First-principles data

formula	space group	method	volume [Å³ per atom]
Pd3TlH	Pm-3m	DFT (r2SCAN)	14
Ag4AuSn	Amm2	DFT (r2SCAN)	18
VFe11Si4	R-3m	DFT (r2SCAN)	11
YIrSn	P-62m	DFT (r2SCAN)	21
ZrTi5Ru6	Immm	DFT (r2SCAN)	15
Ni4IrCu4	I4/mmm	DFT (r2SCAN)	11
Cu2NiS4	Imma	DFT (r2SCAN)	16
Co3Cr(PO4)4	Pm	r2SCAN+U	11
Gd2MoO6	I41/acd	DFT (r2SCAN)	13
KTlPaI6	P-31c	r2SCAN+rVV10	47
LiFe3Cl9	Cc	r2SCAN+U+rVV10	28
Ca2Zn12Ga5	R-3m	DFT (r2SCAN)	17